Within HSE06+D3, chlorine azide (Cmc21, No. 36) (under 4 GPa) is found to have a longest Cl–X distance (X = first-shell neighbor) of 1.713 angstrom and a relative volume variation of -22.57 %.
C7H7Cl2CuN7 (P-1, No. 2) was studied in r2SCAN+D3(BJ) (remark: doubtful: two programs disagree under rVV10), where its longest Cl–X distance (X = first-shell neighbor) equals 2.899 angstrom.
C2HCl5 (Pnma) (+0.8% uniaxial strain along [001]) was studied in r2SCAN+D3(BJ), where its longest Cl–X distance (X = first-shell neighbor) equals 1.777 angstrom.
Within r2SCAN+D3(BJ), C2Cl16Si6 (P-1) (at 4.5 GPa) is found to have a longest Cl–X distance (X = first-shell neighbor) of 2.020 angstrom and a relative volume variation of -16.90 %.
C2H6Cl5SeTa (Cmc21, No. 36) ((001) plane strained biaxially by -1%) was studied in HSE06+D3, where its longest Cl–X distance (X = first-shell neighbor) equals 2.330 angstrom.
Within HSE06+D3, C4H10Cl2N10Zn (C2/c) (+1.2% biaxial strain in the (001) plane) is found to have a longest Cl–X distance (X = first-shell neighbor) of 2.660 angstrom and an out-of-plane strain normal to (001) of -0.678 %.
Within HSE06+D3, C4H5ClN2O4 (P21/c, No. 14) (under 4.5 GPa) is found to have a longest Cl–X distance (X = first-shell neighbor) of 1.432 angstrom and a relative volume variation of -14.75 %.
BBrClI (P21/m, No. 11) ((010) plane strained biaxially by +1%) was studied in HSE06+D3, where its longest Cl–X distance (X = first-shell neighbor) equals 1.728 angstrom.
Cl2F3ISi (Cmce, No. 64) (under 1 GPa) was studied in r2SCAN+D3(BJ), where its longest Cl–X distance (X = first-shell neighbor) equals 2.513 angstrom and its relative volume variation equals -6.843 %.
antimony pentachloride (P21/c, No. 14) (under 4 GPa) was studied in r2SCAN+D3(BJ), where its longest Cl–X distance (X = first-shell neighbor) equals 2.581 angstrom and its relative volume variation equals -16.59 %.
C6Cl2N2S4 (P21/c, No. 14) (under 2 GPa) was studied in r2SCAN+D3(BJ), where its longest Cl–X distance (X = first-shell neighbor) equals 1.708 angstrom and its relative volume variation equals -9.876 %.
C12H11Cl3CoN6 (P-1, No. 2) (under 2 GPa) was studied in r2SCAN+D3(BJ), where its longest Cl–X distance (X = first-shell neighbor) equals 2.483 angstrom and its relative volume variation equals -10.39 %.